Crystal	Space group	System	Method	Remark	Result
monoclinic ZrCu₇Al₅	Cm	-	r²SCAN	-	DOS near E_F (about ±0.4 eV) 0.276 states/eV per atom
trigonal Pt₂In₃	P3̄m1	aluminum dopant on a platinum site (AlPt), substituted fraction x = 1/12	HSE12s	-	DOS near E_F (about ±0.4 eV) 0.205 states/eV per atom
Mn3GeC	Pm-3m	Sn substituting for Ge, 1 in 7	SevenNet-l3i5 (machine-learned potential)	-	substitutional energy -0.02 eV
ZrTi3Se8	-	neutral Ti vacancy in a sheet, 36-atom cell	PBEsol	doubtful: the moment doesn't fit the electron count, so bands are partly filled on this k-mesh	total magnetization of the cell 1.5 μ_B; highest spin magnetic moment among all atomic sites 0.251 μ_B
Sr2MgAg	P4/mmm	-	HSE06	-	DOS near E_F (about ±0.4 eV) 0.724 states/eV per atom
half-Heusler TiPtGe	-	scandium dopant on a platinum site (ScPt), substituted fraction x = 1/8	PBEsol+DMFT	-	max. long-lived d moment (PM state) 0.476 μ_B; maximum equal-time d-shell moment 1.616 μ_B
orthorhombic Cs₂AuBi	Cmcm	tellurium dopant on a bismuth site (TeBi), substituted fraction x = 1/8	r²SCAN	doubtful: the moment doesn't fit the electron count, so bands are partly filled on this k-mesh	total magnetization of the cell 0.734 μ_B; highest spin magnetic moment among all atomic sites 0.075 μ_B
cubic RhNiAuIn	F4̄3m	neutral nickel vacancy (VNi), 32-atom cell, μ_i = μ_i(pure element)	r2SCAN+rVV10	-	ΔE_f 0.16 eV